Simulation summary

Formula & Symmetry & Case & Method & Remark & Result \\
\hline
Pd$_3$PtAu$_2$Zn$_2$ & No. 107 & - & HSE03+SOC & doubtful: it includes the strain energy of another functional's geometry & mixing energy relative to Pd$_2$AuZn and Pt$_2$AuZn in the P4/mmm structure -1.395 meV/atom \\
Sc$_2$Ni$_2$Si & No. 15 & (010) face, 7.5 Å slab & DFT-HSE06 & - & calculated bandgap energy 0.00 eV \\